* zincblende GaSb (F4̄3m, no. 216), Fe_{Ga}, RTA at 300 K, q = -1, S = 4/2, n_def = 1×10²⁰ cm⁻³, without phonon–carrier scattering: r2SCAN + T-matrix and Boltzmann transport (remark: this method missed its lab check on dopants that give free carriers; the defect's scattering is probably a little low; leaves out scattering by the defect's spin or reorientation) frequency at which the cumulative κ_L reaches 50% of its total 1.1 THz, MFP at the 50% point of the phonon thermal conductivity accumulation function 400 nm
* 3C-SiC (F4̄3m, no. 216), Y_{Si}, RTA at 300 K, q = +1, S = 2/2, n_def = 1×10²⁰ cm⁻³, without phonon–carrier scattering: HSE06 (partly with r2SCAN force constants) + T-matrix and Boltzmann transport (remark: the same calculation in r2SCAN missed its lab check on dopants that give free carriers; the defect's scattering is probably a little low; leaves out scattering by the defect's spin or reorientation; may not be converged in the phonon mesh; from a small supercell, whose images affect the defect strongly) frequency at which the cumulative κ_L reaches 50% of its total 4.2 THz, MFP at the 50% point of the phonon thermal conductivity accumulation function 190 nm
* zincblende InAs (F4̄3m, no. 216), Bi_{As}, 1e20 neutral defects per cm³ at 300 K, in the relaxation time approximation: r2SCAN + T-matrix and Boltzmann transport (remark: this method missed its lab check; the host's gap nearly or wholly closes in this functional) frequency at which the cumulative κ_L reaches 50% of its total 0.93 THz, MFP at the 50% point of the phonon thermal conductivity accumulation function 230 nm
* α-Ga₂O₃ (R3̄c, no. 167), S_{O}, 1e20 neutral defects per cm³ at 300 K, in the relaxation time approximation: PBEsol (partly with r2SCAN force constants) + T-matrix and Boltzmann transport (remark: the same calculation in r2SCAN missed its lab check) frequency at which the cumulative κ_L reaches 50% of its total 2.4 THz, MFP at the 50% point of the phonon thermal conductivity accumulation function 65 nm